Q: What does r2SCAN+rVV10 give for Na$_2$CaUTe$_4$ in P2/m?
A: The orbital-resolved DOS at E$_F$ for Ca 3d (eV⁻¹ per Ca atom) is 0.065, the orbital-resolved DOS at E$_F$ for U 6d (eV⁻¹ per U atom) is 0.057, the orbital-resolved DOS at E$_F$ for U 5f (eV⁻¹ per U atom) is 1.55, the orbital-resolved DOS at E$_F$ for Te 5s (eV⁻¹ per Te atom) is 0.004 and the orbital-resolved DOS at E$_F$ for Te 5p (eV⁻¹ per Te atom) is 0.11.

Task: estimate the DFT (r2SCAN) result for Sr$_6$Au$_2$O in P2$_1$/c.
Answer: orbital-resolved DOS at E$_F$ for Sr 4d (eV⁻¹ per Sr atom) 0.67, orbital-resolved DOS at E$_F$ for Au 5d (eV⁻¹ per Au atom) 0.039 and orbital-resolved DOS at E$_F$ for O 2p (eV⁻¹ per O atom) 0.052

Task: estimate the DFT (r2SCAN) result for NdPtGe2 in Immm.
Answer: orbital-resolved DOS at E$_F$ for Nd 5d (eV⁻¹ per Nd atom) 0.42, orbital-resolved DOS at E$_F$ for Pt 5d (eV⁻¹ per Pt atom) 0.17, orbital-resolved DOS at E$_F$ for Ge 4s (eV⁻¹ per Ge atom) 0.030 and orbital-resolved DOS at E$_F$ for Ge 4p (eV⁻¹ per Ge atom) 0.21

Q: What does DFT (r2SCAN) give for Cu2SeS in P-4m2?
A: The orbital-resolved DOS at E$_F$ for Cu 3d (eV⁻¹ per Cu atom) is 0.60, the orbital-resolved DOS at E$_F$ for Se 4p (eV⁻¹ per Se atom) is 1.09 and the orbital-resolved DOS at E$_F$ for S 3p (eV⁻¹ per S atom) is 0.85.

Q: What does DFT (r2SCAN) give for TiCo6Ge6 in P6/mmm?
A: The orbital-resolved DOS at E$_F$ for Ti 3d (eV⁻¹ per Ti atom) is 1.07, the orbital-resolved DOS at E$_F$ for Co 3d (eV⁻¹ per Co atom) is 0.52, the orbital-resolved DOS at E$_F$ for Ge 4s (eV⁻¹ per Ge atom) is 0.014 and the orbital-resolved DOS at E$_F$ for Ge 4p (eV⁻¹ per Ge atom) is 0.13.

Q: What does DFT (r2SCAN) give for LuPtAs in P6$_3$/mmc?
A: The orbital-resolved DOS at E$_F$ for Lu 5d (eV⁻¹ per Lu atom) is 0.27, the orbital-resolved DOS at E$_F$ for Lu 4f (eV⁻¹ per Lu atom) is 0.001, the orbital-resolved DOS at E$_F$ for Pt 5d (eV⁻¹ per Pt atom) is 0.099, the orbital-resolved DOS at E$_F$ for As 4s (eV⁻¹ per As atom) is 0.011 and the orbital-resolved DOS at E$_F$ for As 4p (eV⁻¹ per As atom) is 0.11.

Q: What does DFT (r2SCAN) give for Sr3Al2Si4 in C2/m?
A: The orbital-resolved DOS at E$_F$ for Sr 4d (eV⁻¹ per Sr atom) is 0.50, the orbital-resolved DOS at E$_F$ for Al 3p (eV⁻¹ per Al atom) is 0.28 and the orbital-resolved DOS at E$_F$ for Si 3p (eV⁻¹ per Si atom) is 0.17.

Q: What does DFT (r2SCAN) give for VPd$_4$Pt$_3$ in Immm?
A: The orbital-resolved DOS at E$_F$ for V 3d (eV⁻¹ per V atom) is 1.50, the orbital-resolved DOS at E$_F$ for Pd 4d (eV⁻¹ per Pd atom) is 0.87 and the orbital-resolved DOS at E$_F$ for Pt 5d (eV⁻¹ per Pt atom) is 0.83.

Q: What does DFT (r2SCAN) give for La4Mg3Co in P4/mmm?
A: The orbital-resolved DOS at E$_F$ for La 5d (eV⁻¹ per La atom) is 1.06, the orbital-resolved DOS at E$_F$ for La 4f (eV⁻¹ per La atom) is 0.092 and the orbital-resolved DOS at E$_F$ for Co 3d (eV⁻¹ per Co atom) is 0.24.

Task: estimate the DFT (r2SCAN) result for NbNi$_3$Al$_2$ in P4/mmm.
Answer: orbital-resolved DOS at E$_F$ for Nb 4d (eV⁻¹ per Nb atom) 1.08, orbital-resolved DOS at E$_F$ for Ni 3d (eV⁻¹ per Ni atom) 0.60 and orbital-resolved DOS at E$_F$ for Al 3p (eV⁻¹ per Al atom) 0.24

Q: What does DFT (r2SCAN) give for V$_6$Cr$_5$Ni in Immm?
A: The orbital-resolved DOS at E$_F$ for V 3d (eV⁻¹ per V atom) is 0.86, the orbital-resolved DOS at E$_F$ for Cr 3d (eV⁻¹ per Cr atom) is 0.47 and the orbital-resolved DOS at E$_F$ for Ni 3d (eV⁻¹ per Ni atom) is 0.40.

Task: estimate the DFT (r2SCAN) result for Co$_2$Ga$_3$ in P$\bar{3}$m1.
Answer: orbital-resolved DOS at E$_F$ for Co 3d (eV⁻¹ per Co atom) 1.16, orbital-resolved DOS at E$_F$ for Ga 4s (eV⁻¹ per Ga atom) 0.024 and orbital-resolved DOS at E$_F$ for Ga 4p (eV⁻¹ per Ga atom) 0.19

Q: What does DFT (r2SCAN) give for CaRh$_3$Si$_7$ in R$\bar{3}$c?
A: The orbital-resolved DOS at E$_F$ for Ca 3d (eV⁻¹ per Ca atom) is 0.21, the orbital-resolved DOS at E$_F$ for Rh 4d (eV⁻¹ per Rh atom) is 0.16 and the orbital-resolved DOS at E$_F$ for Si 3p (eV⁻¹ per Si atom) is 0.20.

Task: estimate the DFT (r2SCAN) result for Sr2RuZnN in P4/mmm.
Answer: orbital-resolved DOS at E$_F$ for Sr 4d (eV⁻¹ per Sr atom) 0.51, orbital-resolved DOS at E$_F$ for Ru 4d (eV⁻¹ per Ru atom) 0.55, orbital-resolved DOS at E$_F$ for Zn 3d (eV⁻¹ per Zn atom) 0.004 and orbital-resolved DOS at E$_F$ for N 2p (eV⁻¹ per N atom) 0.16

Task: estimate the DFT (r2SCAN) result for BaSn2 in I41/amd.
Answer: orbital-resolved DOS at E$_F$ for Ba 5d (eV⁻¹ per Ba atom) 0.38, orbital-resolved DOS at E$_F$ for Sn 5s (eV⁻¹ per Sn atom) 0.076 and orbital-resolved DOS at E$_F$ for Sn 5p (eV⁻¹ per Sn atom) 0.39

Q: What does DFT (r2SCAN) give for SrCa$_4$Zn$_2$ in P2$_1$/m?
A: The orbital-resolved DOS at E$_F$ for Sr 4d (eV⁻¹ per Sr atom) is 0.73, the orbital-resolved DOS at E$_F$ for Ca 3d (eV⁻¹ per Ca atom) is 0.63 and the orbital-resolved DOS at E$_F$ for Zn 3d (eV⁻¹ per Zn atom) is 0.004.